Calculated properties

Formula, Symmetry, Case, Method, Remark, Result
La3Ga, Pm-3m, "(111) surface, 14.3 Å film", LDA (VWN), doubtful: it includes the strain energy of another functional's geometry, surface energy 0.90 J/m2
PbTiO3, Pm, "Ga substituting for Pb, 1 in 6", DFT (LDA), doubtful: it includes the strain energy of another functional's geometry, substitution energy E_sub 0.89 eV